one Ti adatom on pristine θ-TaN(0001) with Ta termination by RPBE (remark: the same calculation in r2SCAN+rVV10 missed its lab check on barriers) → hopping diffusion barrier in the easiest direction 0.190 eV
NH₃-facilitated water attack on cluster-modeled InAs (In(OH)₂(H₂O)-AsH₂) with In-As bond rupture in an aqueous medium, 3 extra explicit H2O, [etchant] = 1 M, incoming ligand coordinates to the metal first by ωB97M-V/C-PCM//B3LYP-D4 (remark: this method missed its lab check; in ωB97M-V/SMD it lies below a neighboring minimum, so is no barrier from that side; includes the metal's uptake of water; the metal may hold too few waters) → Gibbs energy of the fourth transition state relative to the separated reactants (In-As breaks, 25 °C) 41.5 kJ/mol
gas-phase dissociative ionization e⁻ + BCl2(NEtMe) → BCl2 + NEtMe⁺ (rearranged) + 2 e⁻ by PBE0-D3(BJ)//ωB97X-D3(BJ) (remark: not checked against measurements) → thermochemical threshold energy at 0 K 10.44 eV
InGaZnO₄ in the amorphous phase, O atom (bonded to 2 In, 1 Ga and 1 Zn; 3.80 Å from the defect) at an O vacancy holding one H (charge -1; as H on metal; the missing O was bonded to 1 In and 3 Zn; nearest metals In at 1.4 Å, Zn at 2.2 Å, Zn at 2.4 Å, Zn at 3.0 Å and In at 3.2 Å) by r2SCAN (remark: such values missed their lab check; a learned potential made the glass; metals trap two of the electrons, and in HSE06 such forms are almost never as stable as charge +1; includes a lasting rearrangement of the glass) → quadrupole coupling C_Q of ¹⁷O 2.33 MHz, field-gradient asymmetry η 0.47
Ca₄Hf₃O₁₀ (P2₁/c) by DD-PBE0 on r²SCAN+rVV10 geometries (remark: the Ruddlesden-Popper cell can't hold tilts that may lower it) → calculated band gap 6.88 eV
wurtzite BeO (P63mc), H on O's site, charge -1, H relaxed off the site, like an interstitial beside a vacancy, no free-carrier scattering, averaged over directions by PBEsol (partly with r²SCAN force constants) + T-matrix and Boltzmann transport (remark: the same calculation in r2SCAN missed its lab check on dopants that give free carriers; the defect's scattering is probably a little low) → threshold defect concentration (lowering the lattice thermal conductivity at 300 K by 10%) 6.9e+18 cm⁻³, threshold defect concentration (lowering the lattice thermal conductivity at 300 K by 50%) 8e+19 cm⁻³
bare Cu(111) surface, isopropoxodimethylaluminium adsorbed on a full inhibitor layer of acetylacetone (enol) (bound by Hacac → C5H7O2* + ½ H2; 2.7 per nm²), less one molecule per cell,, A = 1.48 nm² per cell by optB88-vdW//r²SCAN+rVV10 (remark: not checked against measurements) → molecular adsorption energy (negative if bound) -1.83 eV
gas-phase dissociative electron attachment e⁻ + Si(allyl)F3 → Si(allyl)F2⁻ (rearranged) + F by B2GP-PLYP-D3(BJ)//ωB97X-D3(BJ) (remark: not checked against measurements) → thermochemical threshold energy at 0 K 5.18 eV
Mg3Au (P63/mmc), r2SCAN structure by HSE06 → ballistic conductance per area (across the (0001) plane) 0.411 ×10¹⁵ S/m², ballistic conductance per area (across the (10-10) plane) 0.548 ×10¹⁵ S/m², ballistic conductance per area (across the (11-20) plane) 0.533 ×10¹⁵ S/m², ballistic conductance per area (across the (10-11) plane) 0.541 ×10¹⁵ S/m²
YNi₂Si₂ (I4/mmm), cell and coordinates from the r²SCAN meta-GGA by r2SCAN → mean Fermi velocity 5.44 ×10⁵ m/s
bare W(110) surface, reaction AlMe2(OiPr) → AlC4H10O* + CH3* (AlMe2(OiPr) = isopropoxodimethylaluminium) at a full inhibitor layer of aniline (bound by aniline → C6H6N* + ½ H2; 2.0 per nm²), A = 1.48 nm² per cell by optB88-vdW//r²SCAN+rVV10 (remark: not checked against measurements; a higher saddle may lie on the way) → transition-state energy (relative to the separated reactants) -1.30 eV, activation barrier (from the adsorbed state) 0.16 eV, shift of the transition-state energy by the inhibitor (inhibited less uninhibited surface, each at its best site) 1.24 eV
gaseous Mg(NH2)(OiPr)⁺, doublet, cation of: amido(isopropoxo)magnesium by ωB97X-D3(BJ) → Hirshfeld charge on the Mg atom 0.94 e, Hirshfeld charge on the amido ligand 0.35 e, Hirshfeld charge on the isopropoxo ligand -0.30 e, Hirshfeld spin population on the Mg atom 0.03, Hirshfeld spin population on the amido ligand 0.96, Hirshfeld spin population on the isopropoxo ligand 0.01